DFT results

SiS$_2$F$_{12}$ (10-17) surface in No. 148 / r2SCAN+rVV10 / specific surface energy 0.18 J m-2